Q: What does HSE06 hybrid DFT give for vanadium (V, which isn't a vacancy) on In's site in bixbyite In2O3 (Ia-3) (charge 0, spin 1, on the In site with 6 O at a mean 2.19 Å, about C2 symmetry)?
A: The total indium spin population is 0.03 electrons, the total oxygen spin population is 0.08 electrons and the total vanadium spin population is 1.89 electrons.